1. amorphous Si3N4 with 4.3 NH2 and 4.3 NH per nm², carrying the product of Ru(dmbd)(CO)3 → Ru(dmbd)(CO)2* + CO, H2 adsorbed, 1.16 nm² cell, gas at 10 Pa: transition-state theory on HSE06-D3(BJ)//r2SCAN+rVV10 (remark: not checked against measurements; one patch of a glass that a learned potential made; the slab has a lower form) log10 of the equilibrium fractional coverage by the intact molecule, ignoring reactions (250 °C) -7.9
2. bare Ru(0001), methoxo(methyl)bis(methylcyclopentadienyl)hafnium adsorbed on a full inhibitor layer of (dimethylamino)trimethylsilane (bound by SiMe3(NMe2) → SiC5H14N* + ½ H2; 1.9 per nm²), 1.57 nm² cell, gas at 10 Pa: transition-state theory on optB88-vdW//r2SCAN+rVV10 (remark: not checked against measurements; with estimated vibrations) log10 of the equilibrium fractional coverage by the intact molecule, ignoring reactions (250 °C) -7.6
3. a-Al<sub>2</sub>O<sub>3</sub> (7.2 OH/nm²), trimethylaluminium adsorbed on a full inhibitor layer of (dimethylamino)trimethylsilane (bound by SiMe3(NMe2) + H* → SiC3H9* + C2H7N; 2.7 per nm²), 1.11 nm² cell, gas at 10 Pa: transition-state theory on optB88-vdW//r2SCAN+rVV10 (remark: not checked against measurements; one patch of a glass that a learned potential made; the slab has a lower form; with estimated vibrations) log10 of the equilibrium fractional coverage by the intact molecule, ignoring reactions (250 °C) -6.9
4. amorphous SiO2 with 4.1 OH per nm², carrying the product of Ru(chd)(CO)3 → Ru(chd)(CO)2* + CO, H2 adsorbed, 1.45 nm² cell, gas at 10 Pa: transition-state theory on rev-vdW-DF2//r2SCAN+rVV10 (remark: not checked against measurements; one patch of a glass that a learned potential made; the precursor's own reaction is doubtful; the slab has a lower form) log10 of the equilibrium fractional coverage by the intact molecule, ignoring reactions (250 °C) -7.7